Simulation summary

Cu3Sn in Pmmn, (100) face, film 6.5 angstroms in thickness
functional: GGA-PBE
surface energy γ: 0.88 J m-2